We ran harmonic transition-state theory on r²SCAN+rVV10//rev-vdW-DF2 on the reaction HMe-amd* → Me-amd* + H* on Ni/Si-terminated NiSi(010) (axes b < a < c) (HMe-amd: N,N'-dimethylacetamidine, Me-amd: N,N'-dimethylacetamidinate) (remark: the same calculation in rev-vdW-DF2 missed its lab check on barriers) and found that its decadic logarithm of the forward rate coefficient in s⁻¹ at 200 °C is 5.0, its decadic logarithm of the forward rate coefficient in s⁻¹ at 300 °C is 6.5, its decadic logarithm of the forward rate coefficient in s⁻¹ at 400 °C is 7.6, its common logarithm of the rate constant of the back reaction in s⁻¹ per site, at 300 °C and unit coverages is -0.3 and its common logarithm of the reaction probability per molecule striking the surface from the gas at 300 °C is 0.0. We ran harmonic transition-state theory on rev-vdW-DF2 on MoF5* + H* → MoF4* + HF* on Si-terminated Mo5Si3(110) (remark: this method missed its lab check on barriers; a much lower path may exist) and found that its log10(k_f/s⁻¹) at 200 °C, per site at unit coverages is -10.4, its log10(k_f/s⁻¹) at 300 °C, per site at unit coverages is -6.2, its log10(k_f/s⁻¹) at 400 °C, per site at unit coverages is -3.3 and its common logarithm of the rate constant of the back reaction in s⁻¹ per site, at 300 °C and unit coverages is 3.2. When the reaction Rh(EtCp)(chd)* → Rh(cyclo[CH2CHCHCHCHCH])(EtCp)* + H* on Rh(111) precovered with 7.6 O per nm² (1.57 nm² cell, chd: 1,3-cyclohexadiene) is calculated with harmonic transition-state theory on optB88-vdW//rev-vdW-DF2 (remark: the same calculation in rev-vdW-DF2 missed its lab check on clean surfaces' barriers; the layer rearranges into a lower form than its reference; includes a transfer of charge that depends on the cell, and is probably overstated; the layer has a lower arrangement that the search missed; counts from the reactant's rearranged layer; the top may be too high, as its layer is in a higher form than the reactant's; the search may have missed a lower arrangement of the layer; may be too fast, as any rise to the separated fragments isn't counted), the decadic logarithm of the forward rate coefficient in s⁻¹ at 200 °C is 9.8, the decadic logarithm of the forward rate coefficient in s⁻¹ at 300 °C is 10.3 and the decadic logarithm of the forward rate coefficient in s⁻¹ at 400 °C is 10.6. We ran harmonic transition-state theory on optB88-vdW//rev-vdW-DF2 on the reaction Ti(CH3CH(CH3)O)3* → Ti(CH3CH(CH3)O)2* + CH3CH(CH3)O* on Si/Ti-terminated C54-TiSi2(131) (axes a < b < c) (remark: the same calculation in rev-vdW-DF2 missed its lab check on barriers; the barrier may be too low, as DFT didn't follow the whole path) and found that its decadic logarithm of the forward rate coefficient in s⁻¹ at 200 °C is -1.8, its decadic logarithm of the forward rate coefficient in s⁻¹ at 300 °C is 0.7, its decadic logarithm of the forward rate coefficient in s⁻¹ at 400 °C is 2.5 and its common logarithm of the rate constant of the back reaction in s⁻¹ per site, at 300 °C and unit coverages is 2.8. We ran harmonic transition-state theory on rev-vdW-DF2 on the reaction Mo(CH2CHCH2)Cp(CO)2* → Mo(CH2CHCH2)(CO)2* + (Cp)* on Mo(110) precovered with 9.1 NH per nm² (surface cell area 1.75 nm²) (remark: this method missed its lab check on clean surfaces' barriers; the layer has a lower arrangement that the search missed; the layer rearranges into a higher form than its reference, and a lower one may exist; a lower path may have been missed; may be too fast, as any rise to the separated fragments isn't counted; DFT didn't follow the whole path) and found that its decadic logarithm of the forward rate coefficient in s⁻¹ at 200 °C is -15.2, its decadic logarithm of the forward rate coefficient in s⁻¹ at 300 °C is -10.1, its decadic logarithm of the forward rate coefficient in s⁻¹ at 400 °C is -6.5 and its log10 of the reactive sticking coefficient at 300 °C, neglecting site blocking by the layer is -4.2. When the elementary step MoBr2* → MoBr* + Br* on Si-terminated MoSi2(10-11) (hexagonal phase) is calculated with harmonic transition-state theory on optB88-vdW//rev-vdW-DF2 (remark: the same calculation in rev-vdW-DF2 missed its lab check on barriers), the decadic logarithm of the forward rate coefficient in s⁻¹ at 200 °C is 9.5, the decadic logarithm of the forward rate coefficient in s⁻¹ at 300 °C is 10.0 and the decadic logarithm of the forward rate coefficient in s⁻¹ at 400 °C is 10.4. When the reaction AlCpCl2* → AlCl2* + (Cp)* on Al/Ir-terminated IrAl(110) is calculated with harmonic transition-state theory on RPBE//rev-vdW-DF2 (remark: an adsorbate's ring lies on the surface, and has nearly left its metal), the decadic logarithm of the forward rate coefficient in s⁻¹ at 200 °C is 6.2, the decadic logarithm of the forward rate coefficient in s⁻¹ at 300 °C is 7.7 and the decadic logarithm of the forward rate coefficient in s⁻¹ at 400 °C is 8.7. We ran harmonic transition-state theory on rev-vdW-DF2 on the dissociation of adsorbed CF2O into adsorbed CF2 and O on Pt(111) (remark: this method missed its lab check on barriers) and found that its decadic logarithm of the forward rate coefficient in s⁻¹ at 200 °C is -3.6, its decadic logarithm of the forward rate coefficient in s⁻¹ at 300 °C is -1.0, its decadic logarithm of the forward rate coefficient in s⁻¹ at 400 °C is 0.7, its common logarithm of the rate constant of the back reaction in s⁻¹ per site, at 300 °C and unit coverages is 4.9 and its common logarithm of the reaction probability per molecule striking the surface from the gas at 300 °C is -14.5. When the reaction Ru(PhEt)(chd)* + O* → Ru(chd)* + cyclo[C(CH2CH3)CH(O)CHCHCHCH]* on Ru(10-11) (PhEt: ethylbenzene, chd: 1,3-cyclohexadiene) is calculated with harmonic transition-state theory on optB88-vdW//rev-vdW-DF2 (remark: the same calculation in rev-vdW-DF2 missed its lab check on barriers; an adsorbed state has a lower form, perhaps behind a barrier; a lower path, on which other bonds change too, may exist; only an estimate, as no saddle converged), the log10(k_f/s⁻¹) at 200 °C, per site at unit coverages is -1.3, the log10(k_f/s⁻¹) at 300 °C, per site at unit coverages is 1.3 and the log10(k_f/s⁻¹) at 400 °C, per site at unit coverages is 3.2. We ran harmonic transition-state theory on optB88-vdW//rev-vdW-DF2 on the reaction Ir(MeCp)(cod)* → Ir(cod)* + (MeCp)* on Ir(111) precovered with 5.0 O per nm² (1.61 nm² cell, cod: 1,5-cyclooctadiene) (remark: the same calculation in rev-vdW-DF2 missed its lab check on clean surfaces' barriers; the barrier may be too high, as the path starts above the reactants' lowest state; the saddle is mainly another motion than the bond's breaking; may be too fast, as any rise to the separated fragments isn't counted) and found that its decadic logarithm of the forward rate coefficient in s⁻¹ at 200 °C is 2.3, its decadic logarithm of the forward rate coefficient in s⁻¹ at 300 °C is 4.2 and its decadic logarithm of the forward rate coefficient in s⁻¹ at 400 °C is 5.6. When the formation of Al(CH3CH(CH2)CH3)Cl* and Cl* from Al(CH3CH(CH2)CH3)Cl2* on the Ni2Al3(10-11) surface terminated by aluminum is calculated with harmonic transition-state theory on rev-vdW-DF2 (remark: this method missed its lab check on barriers), the decadic logarithm of the forward rate coefficient in s⁻¹ at 200 °C is 9.0, the decadic logarithm of the forward rate coefficient in s⁻¹ at 300 °C is 9.7, the decadic logarithm of the forward rate coefficient in s⁻¹ at 400 °C is 10.3, the common logarithm of the rate constant of the back reaction in s⁻¹ per site, at 300 °C and unit coverages is 10.5 and the common logarithm of the reaction probability per molecule striking the surface from the gas at 300 °C is 0.0. When the dissociation of adsorbed NiCl2 into adsorbed NiCl and Cl on C2H5-precovered Al/Ni-terminated NiAl(110) (5.3 C2H5/nm²) (surface cell area 0.94 nm²) is calculated with harmonic transition-state theory on optB88-vdW//rev-vdW-DF2 (remark: the same calculation in rev-vdW-DF2 missed its lab check on clean surfaces' barriers; the layer rearranges into a lower form than its reference; the layer has a lower arrangement that the search missed; the saddle has no imaginary mode on a rigid slab; counts from the reactant's rearranged layer; the top may be too high, as its layer is in a higher form than the reactant's), the decadic logarithm of the forward rate coefficient in s⁻¹ at 200 °C is 9.2, the decadic logarithm of the forward rate coefficient in s⁻¹ at 300 °C is 9.8 and the decadic logarithm of the forward rate coefficient in s⁻¹ at 400 °C is 10.3. When the MoOCl4* → MoOCl3* + Cl* elementary reaction on Si-terminated Mo3Si ((110) facet) with an Cl precoverage of 7.4 per nm² (surface cell area 1.35 nm²) is calculated with harmonic transition-state theory on rev-vdW-DF2 (remark: this method missed its lab check on clean surfaces' barriers; the layer rearranges into a higher form than its reference, and a lower one may exist; only an estimate, as no saddle converged; may be too fast, as any rise to the separated fragments isn't counted), the decadic logarithm of the forward rate coefficient in s⁻¹ at 200 °C is -2.0, the decadic logarithm of the forward rate coefficient in s⁻¹ at 300 °C is 0.2 and the decadic logarithm of the forward rate coefficient in s⁻¹ at 400 °C is 1.8. We ran harmonic transition-state theory on rev-vdW-DF2 on the reaction Hf(N(CH3)2)4(NH)* → Hf(HN(CH3)2)(N(CH3)2)3N* on Hf/N-terminated HfN(100) (remark: this method missed its lab check on barriers) and found that its decadic logarithm of the forward rate coefficient in s⁻¹ at 200 °C is -3.7, its decadic logarithm of the forward rate coefficient in s⁻¹ at 300 °C is -1.0, its decadic logarithm of the forward rate coefficient in s⁻¹ at 400 °C is 0.9 and its log10 k_b(300 °C) in s⁻¹, backward reaction is 6.1. We ran harmonic transition-state theory on RPBE//rev-vdW-DF2 on the dissociation of adsorbed HI into adsorbed H and I on Co/Si-terminated CoSi2(110) and found that its decadic logarithm of the forward rate coefficient in s⁻¹ at 200 °C is 11.6, its decadic logarithm of the forward rate coefficient in s⁻¹ at 300 °C is 11.8, its decadic logarithm of the forward rate coefficient in s⁻¹ at 400 °C is 11.9, its common logarithm of the rate constant of the back reaction in s⁻¹ per site, at 300 °C and unit coverages is 3.4 and its common logarithm of the reaction probability per molecule striking the surface from the gas at 300 °C is -2.3. When the elementary step SiH2I2* → SiH2I* + I* on TaSi2(10-12) (Si termination) with CH3O pre-adsorbed at 7.9 per nm² (surface cell area 1.53 nm²) is calculated with harmonic transition-state theory on optB88-vdW//rev-vdW-DF2 (remark: the same calculation in rev-vdW-DF2 missed its lab check on clean surfaces' barriers; the surface itself rearranges; the layer rearranges into a lower form than its reference; an adsorbed state may be short-lived; it may split as it lands; the layer has a lower arrangement that the search missed; counts from the reactant's rearranged layer; the top may be too high, as its layer is in a higher form than the reactant's; the search may have missed a lower arrangement of the layer; may include a further rebuilding of the surface; the barrier may be far too high, as the top wasn't joined to the reactant; no saddle, as the path falls straight to the products; further bonds break past the saddle), the decadic logarithm of the forward rate coefficient in s⁻¹ at 200 °C is -2.8, the decadic logarithm of the forward rate coefficient in s⁻¹ at 300 °C is -0.3 and the decadic logarithm of the forward rate coefficient in s⁻¹ at 400 °C is 1.4. We ran harmonic transition-state theory on rev-vdW-DF2 on the SiCl4* → SiCl3* + Cl* elementary reaction on Si-terminated NiSi2 ((111) facet) with an Cl precoverage of 5.2 per nm² (surface cell area 1.15 nm²) (remark: this method missed its lab check on clean surfaces' barriers) and found that its decadic logarithm of the forward rate coefficient in s⁻¹ at 200 °C is -1.0, its decadic logarithm of the forward rate coefficient in s⁻¹ at 300 °C is 1.4, its decadic logarithm of the forward rate coefficient in s⁻¹ at 400 °C is 3.1, its common logarithm of the rate constant of the back reaction in s⁻¹ per site, at 300 °C and unit coverages is -0.2 and its log10 of the reactive sticking coefficient at 300 °C, neglecting site blocking by the layer is -9.9. When Al(CH3CH(CH2)CH3)2* + CuI* → Al(CH3CH(CH2)CH3)2I* + Cu* on the Al/Cu-terminated (101) surface of θ-CuAl2 is calculated with harmonic transition-state theory on rev-vdW-DF2 (remark: this method missed its lab check on barriers; only an estimate, as no saddle converged), the log10(k_f/s⁻¹) at 200 °C, per site at unit coverages is 8.9, the log10(k_f/s⁻¹) at 300 °C, per site at unit coverages is 9.3, the log10(k_f/s⁻¹) at 400 °C, per site at unit coverages is 9.6 and the common logarithm of the rate constant of the back reaction in s⁻¹ per site, at 300 °C and unit coverages is 11.7. We ran harmonic transition-state theory on RPBE//rev-vdW-DF2 on the Zr(C2H5)Cl3* → ZrCl3* + C2H5* step on Al-terminated D0₂₃ ZrAl3(110) and found that its decadic logarithm of the forward rate coefficient in s⁻¹ at 200 °C is 9.7, its decadic logarithm of the forward rate coefficient in s⁻¹ at 300 °C is 10.5, its decadic logarithm of the forward rate coefficient in s⁻¹ at 400 °C is 11.1 and its common logarithm of the rate constant of the back reaction in s⁻¹ per site, at 300 °C and unit coverages is 10.4. We ran harmonic transition-state theory on r²SCAN+rVV10//rev-vdW-DF2 on the reaction Si3H8* → SiH3SiH2SiH2* + H* on Si-terminated tetragonal WSi2(112) precovered with 4.0 N(CH3)2 per nm² (surface cell area 1.24 nm²) (remark: the same calculation in rev-vdW-DF2 missed its lab check on clean surfaces' barriers) and found that its decadic logarithm of the forward rate coefficient in s⁻¹ at 200 °C is 4.4, its decadic logarithm of the forward rate coefficient in s⁻¹ at 300 °C is 5.7, its decadic logarithm of the forward rate coefficient in s⁻¹ at 400 °C is 6.5, its common logarithm of the rate constant of the back reaction in s⁻¹ per site, at 300 °C and unit coverages is 0.7 and its log10 of the reactive sticking coefficient at 300 °C, neglecting site blocking by the layer is -7.4. We ran harmonic transition-state theory on RPBE//rev-vdW-DF2 on the loss of the acetylacetonate ligand from Al(CH3CH(CH2)CH3)(acac)* to give Al(CH3CH(CH2)CH3)* and acac* on Al/Ru-terminated RuAl(110) (acac: acetylacetonate) (remark: DFT didn't follow the whole path) and found that its decadic logarithm of the forward rate coefficient in s⁻¹ at 200 °C is 6.3, its decadic logarithm of the forward rate coefficient in s⁻¹ at 300 °C is 7.7, its decadic logarithm of the forward rate coefficient in s⁻¹ at 400 °C is 8.7 and its common logarithm of the rate constant of the back reaction in s⁻¹ per site, at 300 °C and unit coverages is 8.7. When the reaction Ta(HN(CH3)2)(N(CH3)2)4N* → Ta(N(CH3)2)4N* + HN(CH3)2* on N-terminated ε-TaN(10-11) is calculated with harmonic transition-state theory on optB88-vdW//rev-vdW-DF2 (remark: the same calculation in rev-vdW-DF2 missed its lab check on barriers), the decadic logarithm of the forward rate coefficient in s⁻¹ at 200 °C is 10.1, the decadic logarithm of the forward rate coefficient in s⁻¹ at 300 °C is 10.6 and the decadic logarithm of the forward rate coefficient in s⁻¹ at 400 °C is 10.9. We ran harmonic transition-state theory on r²SCAN+rVV10//rev-vdW-DF2 on O loss from cyclo[CCH(O)CHCHCH]* to the surface, giving cyclo[CCHCHCHCH]* + O*, on Cu(111) (remark: the same calculation in rev-vdW-DF2 missed its lab check on barriers) and found that its decadic logarithm of the forward rate coefficient in s⁻¹ at 200 °C is 6.2, its decadic logarithm of the forward rate coefficient in s⁻¹ at 300 °C is 7.4, its decadic logarithm of the forward rate coefficient in s⁻¹ at 400 °C is 8.2 and its common logarithm of the rate constant of the back reaction in s⁻¹ per site, at 300 °C and unit coverages is 3.3. We ran harmonic transition-state theory on RPBE//rev-vdW-DF2 on the reaction Co(CH3CH(CH3)NCHCHNC(CH3)CH3)(iPr-dad)* → Co(iPr-dad)* + CH3CH(CH3)NCHCHNC(CH3)CH3* on Al/Co-terminated CoAl(110) (iPr-dad: 1,4-diisopropyl-1,4-diazabutadiene) (remark: the program warned about an electronic state; the barrier may be far too high, as the path may not begin at the reactant's lowest pose) and found that its decadic logarithm of the forward rate coefficient in s⁻¹ at 200 °C is 7.3, its decadic logarithm of the forward rate coefficient in s⁻¹ at 300 °C is 8.3 and its decadic logarithm of the forward rate coefficient in s⁻¹ at 400 °C is 9.1.